Calculations on Yb2PdGe6 (space group Amm2) with DFT (r2SCAN) yield an E_form of -0.43 eV atom⁻¹.
With DFT (r2SCAN), we obtain for Pb2MgWO6 (PMW) (space group Fm-3m) a calculated minimum direct band gap of 3.06 eV.
Calculations on Cs3AgPb4 (space group Pmmn) with DFT (r2SCAN) yield an E_form of -0.34 eV atom⁻¹.
Calculations on Ti5AlSb2 (space group I4/mcm) with DFT (r2SCAN) yield a theoretical density of 5.95 g/cc, an E_compound − E_competing phases of -33 meV atom⁻¹, a cohesive energy of 4.58 eV atom⁻¹ and a density of states at the Fermi level of 0.69 per eV per atom.
Calculations on BaTiSe3 (barium titanium selenide) (space group P63mc) with r2SCAN+rVV10 yield an E_form of -1.77 eV atom⁻¹.
With DFT-PBE, we obtain for Sc2AlSi (space group Fm-3m) a calculated band gap of 0.00 eV.
Calculations on zinc-blende beryllium monoxide with DFT (r2SCAN) yield a calculated band gap of 7.79 eV. In experiments on BeO (P63mc), the band gap is 10.6 eV.
Calculations on S2Br2 (sulfur monobromide) (space group Aea2) with hybrid DFT (HSE06) yield a calculated minimum direct band gap of 3.14 eV.